Computed values

Ba2SrWO6 [Fm-3m, cubic] was studied in DD-r2SCANH with spin-orbit coupling, where its computed band-gap energy equals 5.21 eV.